Within r²SCAN, a Ga atom occupying a Zn lattice site (Ga_Zn) (site 5 of 5) in CdZn5S3Se3 (#156) (Ga doping level: 20%) is found to have a ΔV/V (per-atom volumes) of 3.826 %.

Within GGA-PBEsol, Mg substituting for Ag in LiAgCl2 (R3m) (25% Mg) (remark: doubtful) is found to have a ΔV/V (per-atom volumes) of -5.167 %.

A Ga atom occupying a Ge lattice site (Ga_Ge) in α-cristobalite germanium oxide (#92) (Ga doping level: 25%) was studied in GGA-PBEsol (remark: doubtful), where its ΔV/V (per-atom volumes) equals 2.119 %.

As substituting for S in Li3NbS4 (P-43m) (25% As) was studied in r²SCAN (remark: doubtful), where its ΔV/V (per-atom volumes) equals 2.814 %.

A Ta atom occupying a W lattice site (Ta_W) in α-tungstic oxide (#130) (on 1 of 8 sublattice sites) was studied in GGA-PBEsol (remark: doubtful), where its ΔV/V (per-atom volumes) equals 3.445 %.

Within r²SCAN, a Pb atom occupying an Al lattice site (Pb_Al) (site 1 of 2) in YTiAl2O6 (#146) (Pb doping level: 25%) is found to have a ΔV/V (per-atom volumes) of 9.949 %.

An Al atom occupying a Ge lattice site (Al_Ge) (site 4 of 4) in Ge4SSe3 (#6) (Al doping level: 25%) was studied in r2SCAN+rVV10 (remark: doubtful: two programs disagree under rev-vdW-DF2), where its ΔV/V (per-atom volumes) equals -1.475 %.

Within GGA-PBE, a Cd atom occupying a Na lattice site (Cd_Na) (14-fold site) in NaHg (#63) (Cd doping level: 25%) (remark: doubtful) is found to have a ΔV/V (per-atom volumes) of -3.656 %.